Simulation summary

formula; system; theory; remark; desorption energy of the gaseous reaction product [eV]
amorphous SiO₂ with an OH coverage of 4.1 nm⁻²; "etch step (*O)SiF3 + HCl(g) → *OH + SiClF3(g) (HCl breaking the last Si-O back bond; once the site has reacted with 2 HF), starting geometry around one Si atom: Si-F bonds of 1.57, 1.57 and 1.57 Å, Si-O bond of 1.59 Å, in a cell of 1.45 nm²"; r²SCAN+rVV10; "not checked against measurements; a better way to the gas may need less; one patch of a glass that a learned potential made; one site of one small amorphous model; the surface is metastable, as it has a lower form"; 0.38
Si(111), with one H on each top Si atom; etch step (*Si)GeCl3 + Cl(g) → *Si• + GeCl4(g) (Cl• breaking the last Ge-Si back bond, from the Ge side), 1.15 nm² cell; HSE06-D3(BJ)//r²SCAN+rVV10; "not checked against measurements; its electronic state is in doubt"; 0.51